Calculated properties

Calculations on Bi2K2RbCs3 (space group P3m1) with mBEEF yield a calculated smallest direct gap of 0.493 eV.

With HSE06 hybrid DFT, we obtain for ZnHfO3 (space group R3c) a calculated smallest direct gap of 5.362 eV and a hole mass (harmonic mean over directions) of 2.528 m_e.